## PbNiCl4 (C2/m, #12), (100) in-plane biaxial strain of -4.5%, no out-of-plane cell relaxation
rev-vdW-DF2 results
net spin moment: 0.33 Bohr magnetons per atom

## TiSSe (P-3m1, #164), +2% [1-100] uniaxial strain, lateral dimensions fixed
DFT (LDA) results
mean density of states in a window of roughly ±0.2 eV centred on E_F: 0.277 states/eV per atom

## W2MoO9 (P-3m1, #164), ε_biax = +2.4% in the (0001) plane
DFT (PBE) results
atomic volume: 14.3 Å^3/atom

## CdZn3S4 (P3m1), +2.4% uniaxial strain along [0001]
Stillinger-Weber (force field) results
E_strained − E_unstrained: 3.082 meV atom⁻¹
uniaxial stress σ (positive in tension): 1.867 GPa